Computed values

We ran SevenNet-0 (machine-learned potential) on rhombohedral Pb4S2SeTe (R-3m, rhombohedral) (R-3m order with 20% unlike pairs) and found that its C44 is 32.54 GPa, its maximum zone-centre phonon frequency ω_max of the modelled cell is 217.3 1/cm, its configurational energy relative to the ordered R-3m structure containing 40% unlike pairs is 1.208 meV/atom, its ν_VRH is 0.300, its aggregate compressional wave velocity V_P is 3.030 km s⁻¹ and its transverse wave speed c_T in a polycrystalline solid is 1.620 km s⁻¹.